Relaxed structures from a DFT study of interstitial H near the interface of HfO2/SiO2 on Si(110)

They can include metastable forms and reference structures, such as a clean host or a free molecule. Learned potentials proposed many of the starting structures, and made any amorphous part.

A periodic cell (H5Hf34O130Si122, charge -1), relaxed in r2SCAN:
291
Lattice="10.8885 0 0 0 11.549 0 -0.6497 0.8591 35.8661" pbc="T T T"
Si 2.402 5.853 0.166
Si 6.718 7.97 0.25
Si 6.76 3.955 0.331
Si 8.024 5.993 0.265
Si 1.183 7.908 0.312
Si 2.543 9.865 0.251
Si 7.916 10.031 0.333
Si 1.228 0.232 0.542
Si 6.505 0.368 0.516
Si 8.105 2.046 0.51
Si 2.592 2.133 0.463
Si 1.11 3.938 0.525
Si 3.926 5.963 2.07
Si 5.307 7.903 2.17
Si 3.891 9.797 2.218
Si 5.353 4.07 2.256
Si 9.342 5.978 2.26
Si 10.73 7.913 2.277
Si 9.335 9.849 2.262
Si 5.187 0.201 2.393
Si 10.765 0.174 2.43
Si 9.429 2.1 2.415
Si 3.936 2.177 2.371
Si 10.699 4.051 2.435
Si 2.598 5.988 4.11
Si 6.648 0.188 4.235
Si 6.667 4.082 4.206
Si 8.015 6.003 4.199
Si 1.196 7.892 4.207
Si 6.611 7.891 4.153
Si 2.581 9.791 4.2
Si 7.989 9.8 4.198
Si 1.253 0.174 4.28
Si 7.985 2.13 4.265
Si 2.548 2.156 4.269
Si 1.212 4.092 4.297
Si 5.287 0.192 6.141
Si 10.69 0.162 6.097
Si 3.974 2.148 6.143
Si 5.301 4.083 6.119
Si 3.918 5.994 6.098
Si 9.376 5.983 6.131
Si 5.273 7.912 6.095
Si 9.357 9.784 6.123
Si 9.392 2.122 6.184
Si 10.736 4.061 6.215
Si 10.755 7.888 6.157
Si 3.912 9.827 6.16
Si 1.05 0.476 8.021
H 0.072 1.895 8.008
Si 7.999 5.986 8.039
Si 6.615 7.892 8.025
Si 6.639 0.209 8.064
Si 8.014 2.127 8.103
Si 2.652 2.185 8.073
Si 1.227 4.052 8.131
Si 6.65 4.051 8.056
Si 2.567 5.993 8.066
Si 1.261 7.963 8.059
Si 7.983 9.809 8.06
Si 2.497 9.971 8.06
Si 9.427 5.992 9.909
Si 5.244 7.909 9.947
Si 10.663 11.704 9.913
Si 9.415 2.118 10.017
Si 3.936 2.152 10.031
Si 5.328 4.051 10.013
Si 3.923 5.95 10.023
Si -0.126 7.913 9.957
Si 3.892 9.845 9.993
Si 9.347 9.791 9.991
Si 5.281 11.751 9.986
Si -0.151 4.064 10.062
Si 2.376 2.172 11.842
Si 6.86 4.039 11.827
Si 8.099 6.01 11.807
Si 6.693 7.879 11.785
Si 1.13 11.729 11.758
Si 1.252 7.877 11.872
Si 6.68 11.777 11.865
Si 8.112 2.074 11.986
Si 2.554 5.949 11.984
Si 2.536 9.849 11.961
Si 8.027 9.818 11.951
Si 1.039 4.077 12.122
Si 5.368 4.107 13.542
Si 5.158 0.441 13.616
Si 3.83 2.342 13.6
Si 5.377 8.002 13.686
Si 4.101 9.927 13.747
Si -0.119 11.716 13.709
Si 4.058 6.009 13.812
Si 9.299 6.005 13.811
Si -0.059 7.792 13.786
Si 9.497 9.691 13.841
Si 9.228 1.904 14.111
Si 10.46 3.993 14.15
O 1.243 11.847 14.697
H 5.86 0.714 14.874
H 8.313 6.222 14.909
O 6.354 8.324 14.977
O 3.277 2.774 15.139
O 5.623 3.957 15.222
O 0.855 7.82 15.199
O 3.485 5.475 15.309
O 8.764 9.339 15.296
O 8.251 1.479 15.415
O 3.847 9.724 15.385
O 0.269 4.229 15.671
Si 4.091 4.03 15.845
Si 7.28 9.225 15.931
O 6.843 10.782 16.126
Si 1.248 11.537 16.266
O 0.421 10.156 16.439
Si 7.61 0.584 16.622
Si 0.929 8.625 16.584
Si 3.445 9.921 16.91
O 0.491 1.157 17.025
O 2.688 11.358 16.973
Si -0.118 4.507 17.199
O 2.422 8.686 17.219
O 4.034 3.921 17.444
O 9.419 5.4 17.364
O 7.201 8.491 17.361
O 6.526 1.412 17.532
O -0.043 8.003 17.695
O 8.778 11.653 17.654
O 1.074 5.253 18.017
O 10.414 3.183 18.058
O 4.538 9.93 18.113
Si 0.467 1.936 18.411
Si 8.649 5.759 18.714
O 7.057 5.88 18.651
O 1.93 2.316 19.021
Si 6.511 1.8 19.111
O 8.983 7.334 19.181
Hf 6.854 7.938 19.178
Si 10.485 8.003 19.245
Hf 3.645 3.716 19.348
O 7.31 3.162 19.351
Hf 9.12 11.137 19.499
Si 1.256 5.55 19.62
O -0.116 1.022 19.657
O 4.772 7.905 19.668
Si 4.226 9.482 19.659
O 5.001 2.058 19.756
O 2.842 5.588 19.865
O 7.712 9.622 19.897
O 7.254 0.612 19.983
O 0.586 6.986 20.014
O 10.381 9.446 19.977
O 9.002 4.988 20.098
O 2.728 9.799 20.128
O 0.586 4.369 20.496
O 5.023 4.775 20.504
Hf 7 4.553 20.728
O 5.221 10.119 20.764
O 6.698 6.718 21.02
Hf 1.611 1.473 21.074
O 2.994 2.963 21.15
Hf 4.483 6.634 21.41
O 9.034 11.294 21.544
Hf 6.91 10.763 21.612
O 3.176 12.032 21.787
Hf 10.096 4.664 21.931
Hf 4.59 2.108 21.979
O 3.084 7.964 22.02
O 0.724 11.204 21.995
O 6.39 3.061 22.064
O 9.542 7.444 22.096
Hf 2.486 9.999 22.136
Hf 9.99 9.432 22.233
O 8.073 5.023 22.539
O 7.796 9.212 22.612
O 5.655 12.011 22.63
O 9.445 2.874 22.685
O 1.013 2.168 22.832
O 3.397 5.575 22.802
Hf 7.728 7.125 22.814
O 0.943 8.784 22.947
O 0.516 5.551 23.005
O 5.6 7.405 23.105
Hf 10.137 0.879 23.226
Hf 1.782 6.983 23.455
O 3.754 2.888 23.731
Hf 7.58 2.914 23.748
O 3.78 10.024 23.757
O 8.231 0.976 23.891
O 9.797 10.493 23.897
O 5.975 4.687 24.447
Hf 4.008 4.83 24.535
Hf 4.873 8.496 24.619
O 6.281 10.131 24.624
Hf 4.964 11.682 24.577
Hf 1.902 2.295 24.745
O 6.047 1.879 24.793
O 8.331 6.731 24.756
O 3.325 7.131 24.838
O 0.181 1.149 25.011
O 3.122 0.767 25.259
O 2.071 4.278 25.271
O 0.68 6.813 25.364
Hf 8.273 10.543 25.399
O 7.956 3.524 25.648
Hf 7.145 5.451 26.014
O 5.86 7.088 25.999
O 9.708 9.22 26.002
Hf 9.792 7.341 26.123
O 8.865 12.032 26.483
O 3.884 5.417 26.647
O 4.505 9.244 26.602
O 5.266 11.812 26.637
Hf 6.44 2.347 26.737
Hf 1.741 5.677 26.805
O 1.592 2.05 26.887
Hf -0.113 12.07 27.047
O 7.365 9.829 27.061
O 4.392 2.571 27.174
O 8.571 6.143 27.333
Hf 3.25 0.797 27.414
O 6.224 4.279 27.402
O 1.733 10.841 27.377
Hf 4.454 7.343 27.46
O 0.134 4.666 27.563
O 2.441 7.55 27.607
Hf 5.729 10.207 27.924
O -0.129 7.413 27.986
Hf 1.111 9.043 28.262
Hf 4.389 4.179 28.418
O 6.796 1.657 28.523
O -0.441 1.757 28.483
O 2.45 4.556 28.475
O 10.37 10.449 28.458
Hf 1.029 3.043 28.707
O 5.358 8.5 28.937
Hf 9.764 5.673 28.98
O 4.892 6.059 29.025
O 4.293 11.44 29.016
O 2.628 1.833 29.262
O 8.01 11.292 29.629
O 8.246 4.621 29.726
Si 9.476 10.628 29.809
Si 7.296 1.161 29.964
O 0.185 4.343 30.127
O 1.721 8.972 30.072
O 4.682 3.293 30.302
O 9.159 9.155 30.289
Hf 4.098 1.142 30.6
O 8.337 2.189 30.62
O 9.74 6.742 30.644
Hf 5.347 7.208 30.64
O -0.508 11.463 30.848
O 6.024 0.909 30.921
Si 8.165 3.738 31.071
O 7.214 7.511 31.05
Si 8.772 7.896 31.201
O 3.981 8.398 31.359
Si 2.385 8.473 31.485
O 0.412 2.296 31.599
Si 0.048 3.884 31.698
Si 5.182 4.034 31.712
O 4.813 5.582 31.706
O 6.78 3.894 31.877
O 1.798 7.014 31.87
Si -0.244 0.881 32.102
O 9.386 4.074 32.106
O 3.277 11.748 32.103
O 1.106 4.64 32.651
O 9.001 8.357 32.733
O 1.981 9.483 32.667
O 4.413 3.072 32.793
O 9.265 1.109 32.906
Si 2.264 11.006 33.131
O 0.842 11.761 33.071
Si 1.287 6.186 33.157
O -0.188 6.624 33.615
Si 9.585 7.686 34.066
Si 4.357 3.041 34.434
O 2.271 6.412 34.442
Si 8.969 1.156 34.492
O 2.739 10.944 34.684
O 8.144 2.494 34.904
O 2.813 3.058 34.909
O 5.127 4.396 34.911
O 8.422 6.887 34.852
H 5.169 8.804 34.92
O 8.201 11.329 34.893
O 5.042 1.674 34.981
O -0.618 8.834 34.974
O -0.482 1.277 35.18
H -0.476 4.626 35.244

A periodic cell (H5Hf34O130Si122, charge -1), relaxed in r2SCAN:
291
Lattice="10.8885 0 0 0 11.549 0 -0.6497 0.8591 35.8661" pbc="T T T"
Si 2.394 5.846 0.165
Si 2.541 9.862 0.25
Si 6.752 3.953 0.33
Si 8.016 5.994 0.266
Si 1.182 7.908 0.31
Si 6.702 7.967 0.253
Si 7.9 10.029 0.331
Si 6.492 0.367 0.516
Si 8.096 2.043 0.512
Si 2.581 2.132 0.463
Si 1.099 3.936 0.526
Si 1.222 0.222 0.555
Si 3.916 5.952 2.068
Si 5.284 7.894 2.169
Si 3.88 9.798 2.22
Si 5.35 4.063 2.254
Si 9.346 5.983 2.253
Si 10.723 7.918 2.268
Si 9.32 9.848 2.257
Si 5.175 0.203 2.395
Si 10.757 0.167 2.445
Si 9.43 2.096 2.413
Si 3.925 2.176 2.371
Si 10.692 4.05 2.439
Si 2.592 5.988 4.11
Si 6.588 7.873 4.142
Si 6.633 0.182 4.235
Si 6.682 4.093 4.197
Si 8.026 6.007 4.189
Si 1.179 7.884 4.202
Si 2.556 9.79 4.196
Si 7.957 9.781 4.184
Si 1.24 0.184 4.301
Si 7.977 2.118 4.25
Si 2.536 2.15 4.269
Si 1.206 4.086 4.302
Si 5.275 0.195 6.148
Si 4.001 2.179 6.104
Si 5.317 4.093 6.108
Si 3.909 5.979 6.089
Si 9.365 5.981 6.128
Si 5.266 7.89 6.086
Si 10.735 7.886 6.144
Si 3.929 9.818 6.119
Si 9.317 9.77 6.112
Si 10.638 11.689 6.096
Si 9.361 2.126 6.172
Si 10.719 4.054 6.217
H 1.887 1.201 8.047
Si 7.996 5.984 8.042
Si 6.601 7.889 8.026
Si 0.973 11.421 8.008
Si 6.632 0.202 8.065
Si 7.999 2.132 8.101
Si 2.883 2.546 8.08
Si 1.196 4.116 8.142
Si 6.639 4.059 8.061
Si 2.578 5.971 8.069
Si 1.228 7.9 8.06
Si 2.589 9.773 8.063
Si 7.972 9.8 8.065
Si 9.419 6 9.916
Si 10.633 11.69 9.912
Si 9.399 2.124 10.011
Si 5.348 4.061 10.035
Si 3.917 5.934 10.033
Si -0.136 7.92 9.975
Si 5.237 7.889 9.957
Si 3.911 9.841 10.032
Si 9.314 9.788 10.01
Si 5.274 11.758 9.982
Si 3.964 2.185 10.073
Si -0.167 4.067 10.076
Si 1.132 11.741 11.743
Si 6.891 4.049 11.843
Si 8.114 6.021 11.824
Si 6.677 7.867 11.795
Si 2.374 2.179 11.85
Si 1.249 7.875 11.878
Si 6.673 11.777 11.867
Si 8.118 2.065 11.988
Si 2.558 5.952 11.992
Si 8 9.809 11.967
Si 2.524 9.854 11.969
Si 1.037 4.08 12.126
Si 5.153 0.448 13.617
Si 3.833 2.352 13.605
Si 5.386 4.108 13.551
Si 5.362 8.004 13.689
Si -0.12 11.708 13.7
Si 4.064 6.008 13.819
Si 9.309 6.016 13.826
Si -0.055 7.801 13.795
Si 9.486 9.691 13.841
Si 4.095 9.935 13.751
Si 9.241 1.901 14.112
Si 10.459 3.998 14.155
O 1.249 11.826 14.682
H 5.859 0.72 14.874
H 8.317 6.23 14.919
O 6.351 8.336 14.971
O 3.28 2.775 15.146
O 5.629 3.954 15.232
O 0.868 7.848 15.2
O 3.49 5.472 15.313
O 8.763 9.345 15.302
O 8.253 1.481 15.407
O 3.848 9.732 15.389
O 0.273 4.232 15.674
Si 4.097 4.029 15.852
Si 7.276 9.232 15.93
O 6.841 10.789 16.128
Si 1.251 11.547 16.258
O 0.418 10.173 16.458
Si 7.612 0.591 16.62
Si 0.931 8.642 16.592
Si 3.447 9.935 16.914
O 0.502 1.183 17.002
O 2.691 11.373 16.967
Si -0.116 4.51 17.202
O 2.423 8.703 17.228
O 4.039 3.922 17.45
O 9.421 5.403 17.364
O 7.193 8.494 17.358
O 6.529 1.422 17.529
O 8.782 11.662 17.65
O -0.04 8.006 17.694
O 1.077 5.256 18.019
O 10.415 3.187 18.061
O 4.54 9.944 18.116
Si 0.473 1.939 18.402
O 7.057 5.883 18.65
Si 8.649 5.763 18.713
O 1.933 2.32 19.019
Si 6.512 1.806 19.109
O 8.983 7.338 19.177
Hf 6.854 7.942 19.177
Si 10.485 8.007 19.244
O 7.312 3.167 19.352
Hf 3.645 3.721 19.352
Hf 9.121 11.14 19.495
O -0.108 1.016 19.642
Si 1.257 5.555 19.622
O 4.772 7.911 19.666
Si 4.226 9.489 19.66
O 5.002 2.063 19.756
O 2.843 5.595 19.867
O 7.711 9.627 19.893
O 7.254 0.616 19.979
O 0.585 6.991 20.014
O 10.38 9.45 19.975
O 9.003 4.994 20.098
O 2.728 9.805 20.128
O 0.588 4.374 20.497
O 5.024 4.779 20.507
Hf 7 4.557 20.728
O 5.221 10.123 20.767
O 6.697 6.723 21.019
Hf 1.611 1.474 21.072
O 2.994 2.965 21.151
Hf 4.482 6.639 21.409
O 9.036 11.3 21.539
Hf 6.911 10.768 21.61
O 3.177 12.036 21.786
Hf 10.097 4.669 21.931
Hf 4.591 2.111 21.98
O 3.084 7.968 22.019
O 0.724 11.207 21.993
O 6.391 3.065 22.064
O 9.543 7.448 22.095
Hf 2.487 10.003 22.136
Hf 9.991 9.437 22.232
O 8.073 5.028 22.539
O 7.796 9.217 22.609
O 5.656 12.015 22.63
O 9.446 2.879 22.686
O 1.014 2.169 22.83
O 3.397 5.58 22.802
Hf 7.728 7.131 22.814
O 0.943 8.788 22.947
O 0.517 5.556 23.006
O 5.6 7.41 23.105
Hf 10.137 0.883 23.226
Hf 1.782 6.988 23.455
O 3.755 2.893 23.731
Hf 7.58 2.918 23.749
O 3.78 10.028 23.758
O 8.231 0.98 23.889
O 9.796 10.497 23.896
O 5.974 4.69 24.447
Hf 4.008 4.834 24.535
Hf 4.873 8.5 24.62
O 6.282 10.134 24.625
Hf 4.965 11.686 24.577
Hf 1.902 2.298 24.744
O 6.048 1.883 24.793
O 8.33 6.737 24.755
O 3.325 7.136 24.839
O 0.182 1.153 25.011
O 3.123 0.771 25.259
O 2.071 4.281 25.271
O 0.68 6.817 25.365
Hf 8.273 10.547 25.4
O 7.956 3.528 25.648
Hf 7.144 5.456 26.014
O 5.859 7.092 26
O 9.709 9.224 26.003
Hf 9.792 7.345 26.123
O 8.866 12.036 26.483
O 3.883 5.421 26.648
O 4.505 9.248 26.602
O 5.266 11.816 26.638
Hf 6.44 2.351 26.738
Hf 1.74 5.681 26.805
O 1.591 2.053 26.887
Hf -0.113 12.073 27.047
O 7.365 9.833 27.063
O 4.392 2.575 27.176
O 8.57 6.146 27.333
Hf 3.25 0.801 27.414
O 6.223 4.284 27.402
O 1.732 10.844 27.376
Hf 4.452 7.347 27.46
O 0.133 4.67 27.563
O 2.44 7.553 27.608
Hf 5.728 10.21 27.925
O -0.131 7.416 27.986
Hf 1.11 9.046 28.263
Hf 4.389 4.184 28.419
O 6.798 1.662 28.523
O -0.441 1.76 28.484
O 2.449 4.56 28.476
O 10.371 10.455 28.46
Hf 1.028 3.046 28.707
O 5.355 8.504 28.939
Hf 9.761 5.675 28.98
O 4.891 6.063 29.026
O 4.292 11.444 29.016
O 2.626 1.836 29.263
O 8.01 11.295 29.63
O 8.242 4.623 29.727
Si 9.476 10.632 29.812
Si 7.295 1.165 29.965
O 0.182 4.346 30.127
O 1.719 8.977 30.073
O 4.681 3.296 30.302
O 9.158 9.157 30.287
Hf 4.096 1.145 30.6
O 8.335 2.192 30.624
O 9.736 6.744 30.643
Hf 5.343 7.211 30.641
O 6.022 0.912 30.92
O -0.51 11.463 30.855
O 7.211 7.515 31.05
Si 8.162 3.741 31.073
Si 8.77 7.899 31.201
O 3.975 8.4 31.361
Si 2.38 8.478 31.487
O 0.408 2.299 31.599
Si 0.044 3.887 31.697
Si 5.178 4.037 31.714
O 4.809 5.585 31.707
O 6.777 3.897 31.879
O 1.788 7.021 31.872
Si -0.246 0.885 32.108
O 9.383 4.079 32.107
O 3.276 11.751 32.104
O 1.103 4.642 32.649
O 9 8.361 32.731
O 1.977 9.49 32.668
O 4.406 3.074 32.792
O 9.266 1.113 32.914
Si 2.263 11.012 33.133
O 0.843 11.77 33.078
Si 1.278 6.189 33.156
O -0.198 6.619 33.616
Si 9.579 7.687 34.066
Si 4.348 3.042 34.434
O 2.262 6.412 34.441
Si 8.958 1.15 34.497
O 2.74 10.948 34.686
O 8.41 6.896 34.849
O 8.138 2.491 34.907
O 2.805 3.058 34.911
O 5.122 4.397 34.906
H 5.16 8.796 34.918
O 8.178 11.325 34.883
O 5.035 1.675 34.98
O -0.619 8.833 34.972
O -0.502 1.256 35.203
H -0.497 4.621 35.252

A periodic cell (H5Hf34O130Si122, net moment 1 μB), relaxed in r2SCAN:
291
Lattice="10.8885 0 0 0 11.549 0 -0.6497 0.8591 35.8661" pbc="T T T"
Si 2.391 5.848 0.152
Si 6.702 7.969 0.243
Si 2.54 9.864 0.237
Si 6.752 3.957 0.326
Si 8.015 5.996 0.255
Si 1.179 7.91 0.302
Si 7.896 10.032 0.323
Si 1.222 0.223 0.546
Si 6.49 0.372 0.511
Si 8.094 2.045 0.502
Si 2.576 2.134 0.452
Si 1.094 3.938 0.516
Si 3.912 5.954 2.061
Si 9.341 5.985 2.248
Si 5.286 7.896 2.16
Si 3.879 9.799 2.212
Si 5.348 4.067 2.254
Si 10.724 7.919 2.264
Si 9.321 9.849 2.252
Si 5.171 0.205 2.389
Si 10.759 0.169 2.44
Si 9.43 2.096 2.404
Si 3.921 2.179 2.363
Si 10.689 4.054 2.429
Si 2.588 5.987 4.101
Si 6.59 7.877 4.136
Si 6.631 0.184 4.23
Si 7.979 2.119 4.244
Si 6.68 4.09 4.193
Si 8.021 6.007 4.186
Si 1.18 7.888 4.197
Si 2.559 9.79 4.188
Si 7.957 9.786 4.177
Si 1.243 0.182 4.296
Si 2.533 2.16 4.261
Si 1.201 4.091 4.292
Si 10.641 0.146 6.091
Si 5.279 0.201 6.147
Si 3.995 2.179 6.099
Si 5.321 4.1 6.104
Si 3.907 5.985 6.083
Si 9.358 5.982 6.129
Si 5.271 7.895 6.085
Si 10.735 7.887 6.141
Si 3.927 9.821 6.114
Si 9.308 9.77 6.109
Si 9.355 2.127 6.172
Si 10.721 4.059 6.207
Si 7.993 5.989 8.043
Si 6.597 7.889 8.025
Si 0.964 11.4 8.015
Si 6.63 0.205 8.067
H 1.878 1.179 8.053
Si 7.994 2.134 8.102
Si 2.844 2.5 8.079
Si 1.191 4.117 8.14
Si 6.639 4.062 8.061
Si 2.58 5.981 8.066
Si 1.218 7.893 8.062
Si 2.596 9.765 8.066
Si 7.965 9.803 8.064
Si 9.412 5.998 9.918
Si 10.624 11.69 9.923
Si 9.393 2.126 10.013
Si 5.351 4.067 10.038
Si 3.914 5.94 10.037
Si -0.142 7.919 9.979
Si 5.24 7.894 9.957
Si 3.906 9.841 10.044
Si 9.301 9.783 10.012
Si 5.273 11.761 9.985
Si 3.958 2.186 10.079
Si -0.165 4.07 10.081
Si 2.362 2.181 11.849
Si 6.883 4.044 11.847
Si 8.107 6.017 11.828
Si 6.677 7.867 11.798
Si 1.126 11.737 11.752
Si 1.242 7.875 11.885
Si 6.667 11.776 11.873
Si 8.114 2.063 11.994
Si 2.547 5.95 11.995
Si 7.998 9.809 11.976
Si 2.52 9.851 11.983
Si 1.028 4.082 12.137
Si 5.37 4.106 13.549
Si 5.147 0.448 13.623
Si 3.823 2.348 13.604
Si 5.366 8.004 13.698
Si -0.123 11.714 13.711
Si 4.058 6.009 13.822
Si 9.298 6.015 13.833
Si -0.06 7.798 13.806
Si 4.096 9.932 13.765
Si 9.488 9.692 13.855
Si 9.233 1.902 14.126
Si 10.449 4 14.17
O 1.249 11.843 14.678
H 5.855 0.73 14.875
H 8.3 6.231 14.918
O 6.364 8.334 14.963
O 3.267 2.779 15.133
O 5.615 3.95 15.222
O 0.866 7.833 15.2
O 3.482 5.471 15.307
O 8.763 9.34 15.306
O 8.243 1.481 15.407
O 3.86 9.722 15.395
O 0.268 4.234 15.673
Si 4.085 4.027 15.856
Si 7.275 9.232 15.942
O 6.84 10.792 16.11
Si 1.254 11.548 16.257
O 0.426 10.168 16.425
Si 7.611 0.586 16.63
Si 0.931 8.638 16.593
Si 3.449 9.932 16.923
O 0.501 1.178 17.002
O 2.697 11.371 16.954
Si -0.121 4.511 17.209
O 2.423 8.699 17.223
O 4.029 3.916 17.446
O 9.414 5.401 17.358
O 7.186 8.495 17.361
O 6.527 1.417 17.53
O 8.785 11.651 17.643
O -0.047 8.015 17.691
O 1.073 5.261 18.012
O 10.413 3.181 18.054
O 4.54 9.945 18.12
Si 0.472 1.937 18.405
O 7.054 5.887 18.642
Si 8.645 5.763 18.712
O 1.932 2.318 19.016
Si 6.51 1.805 19.114
O 8.983 7.337 19.173
Hf 6.851 7.939 19.191
Si 10.482 8.008 19.246
O 7.309 3.168 19.346
Hf 3.647 3.72 19.362
Hf 9.118 11.138 19.501
O -0.111 1.013 19.64
Si 1.257 5.556 19.619
O 4.772 7.911 19.667
Si 4.229 9.489 19.669
O 5.001 2.061 19.756
O 2.843 5.592 19.859
O 7.713 9.626 19.892
O 7.255 0.614 19.977
O 0.59 6.994 20.007
O 10.381 9.451 19.973
O 9.001 4.991 20.093
O 2.731 9.809 20.13
O 0.585 4.374 20.489
O 5.025 4.781 20.506
Hf 7.001 4.554 20.73
O 5.228 10.121 20.77
O 6.703 6.723 21.016
Hf 1.612 1.469 21.075
O 2.994 2.964 21.149
Hf 4.486 6.641 21.418
O 9.037 11.299 21.539
Hf 6.914 10.769 21.62
O 3.178 12.036 21.791
Hf 10.098 4.666 21.93
Hf 4.591 2.111 21.987
O 3.087 7.969 22.02
O 0.724 11.206 21.993
O 6.393 3.063 22.061
O 9.547 7.447 22.092
Hf 2.489 10.002 22.142
Hf 9.995 9.436 22.235
O 8.076 5.028 22.536
O 7.799 9.214 22.608
O 5.657 12.016 22.632
O 9.447 2.878 22.685
O 1.015 2.17 22.828
O 3.4 5.578 22.8
Hf 7.735 7.129 22.816
O 0.946 8.787 22.949
O 0.52 5.553 23.003
O 5.605 7.407 23.104
Hf 10.139 0.884 23.23
Hf 1.782 6.985 23.458
O 3.757 2.894 23.73
Hf 7.581 2.916 23.75
O 3.783 10.026 23.76
O 8.231 0.978 23.888
O 9.797 10.496 23.896
O 5.98 4.689 24.446
Hf 4.013 4.837 24.537
Hf 4.879 8.498 24.622
O 6.287 10.132 24.624
Hf 4.968 11.684 24.58
Hf 1.904 2.3 24.744
O 6.05 1.883 24.795
O 8.336 6.738 24.756
O 3.33 7.13 24.837
O 0.184 1.155 25.011
O 3.126 0.773 25.258
O 2.076 4.283 25.271
O 0.683 6.818 25.364
Hf 8.277 10.546 25.404
O 7.961 3.526 25.648
Hf 7.15 5.453 26.015
O 5.864 7.09 26
O 9.717 9.228 26.007
Hf 9.796 7.347 26.125
O 8.867 12.038 26.484
O 3.889 5.42 26.649
O 4.51 9.245 26.602
O 5.268 11.813 26.639
Hf 6.447 2.349 26.74
Hf 1.744 5.682 26.805
O 1.595 2.054 26.885
Hf -0.111 12.073 27.048
O 7.37 9.831 27.066
O 4.398 2.572 27.177
O 8.575 6.147 27.334
Hf 3.252 0.8 27.411
O 6.23 4.281 27.403
O 1.736 10.844 27.375
Hf 4.458 7.345 27.461
O 0.136 4.67 27.564
O 2.445 7.554 27.607
Hf 5.731 10.21 27.923
O -0.125 7.416 27.989
Hf 1.116 9.047 28.26
Hf 4.392 4.183 28.415
O 6.802 1.654 28.525
O -0.435 1.757 28.488
O 2.453 4.563 28.476
O -0.512 10.455 28.462
Hf 1.033 3.047 28.7
O 5.356 8.505 28.941
Hf 9.767 5.675 28.978
O 4.898 6.062 29.028
O 4.294 11.442 29.016
O 2.631 1.838 29.261
O 8.02 11.295 29.643
O 8.247 4.626 29.73
Si 9.485 10.631 29.814
Si 7.3 1.163 29.969
O 0.187 4.341 30.129
O 1.727 8.981 30.073
O 4.685 3.296 30.303
O 9.172 9.156 30.291
Hf 4.101 1.144 30.591
O 8.339 2.193 30.627
O 9.746 6.739 30.65
Hf 5.349 7.214 30.637
O 6.026 0.914 30.924
O -0.496 11.459 30.86
O 7.218 7.515 31.05
Si 8.166 3.743 31.073
Si 8.777 7.896 31.195
O 3.984 8.401 31.37
Si 2.388 8.483 31.484
O 0.417 2.299 31.616
Si 0.047 3.886 31.697
Si 5.184 4.042 31.707
O 4.814 5.588 31.709
O 6.782 3.898 31.884
O 1.794 7.026 31.874
Si -0.238 0.883 32.108
O 9.387 4.077 32.112
O 3.275 11.761 32.107
O 1.103 4.644 32.655
O 9.002 8.357 32.731
O 1.982 9.491 32.671
O 4.411 3.084 32.794
O 9.269 1.109 32.912
Si 2.265 11.015 33.126
O 0.841 11.769 33.096
Si 1.286 6.19 33.151
O -0.182 6.628 33.638
Si 9.581 7.688 34.061
Si 4.345 3.048 34.426
O 2.272 6.407 34.443
Si 8.953 1.151 34.487
O 2.746 10.947 34.686
O 8.129 2.492 34.901
O 2.802 3.062 34.909
O 5.11 4.401 34.921
O 8.417 6.892 34.853
H 5.151 8.803 34.916
O 8.173 11.328 34.882
O 5.027 1.682 34.986
O -0.634 8.838 34.982
O -0.518 1.262 35.216
H -0.509 4.618 35.25
